Computed values

crystal & symmetry & system & functional & remark & on-site force constant of Pt (softest direction) [eV/Å²] & on-site force constant of Pt (intermediate direction) [eV/Å²] & on-site force constant of Pt (stiffest direction) [eV/Å²] \\
\hline
ZnInGaO₄ & R3m, rhombohedral & Pt-for-Ga substitution, ordered structure, charge state -1, off-center Pt & HSE06 & its small supercell probably lowers the symmetry & 11.0 & 32.0 & 35.0 \\